Simulation summary

1. FeTi2Ga2 (space group P4/mbm): PBEsol+SOC density of states within about 0.2 eV of the Fermi level 0.621 states/eV per atom, largest spin moment on one atom 1.576 μB, largest orbital moment on one atom, in size 0.046 μB